Simulation summary

Formula; Space group; Method; Result
TaMn2Na3Se6; C2/m, monoclinic; r²SCAN; "electron density of states mass 2.2 m_e; effective density of conduction states at 300 K 8e+19 per cm³; distance to the next conduction band of its spin 0.33 eV; hole mass 0.71 m_e; hole density of states mass 0.70 m_e; effective density of valence states at 300 K 1.5e+19 per cm³"
HfBaH6; P2/c, monoclinic; r²SCAN; "electron density of states mass 1.9 m_e; effective density of conduction states at 300 K 6.5e+19 per cm³; distance to the next conduction band 0.04 eV; hole mass 0.98 m_e; hole density of states mass 1.6 m_e; effective density of valence states at 300 K 5.3e+19 per cm³"